Calculated properties

NbTaO5 [Pm] was studied in r2SCAN (remark: doubtful: it includes the strain energy of another functional's geometry), where its formation energy per atom equals -3.01 eV/atom.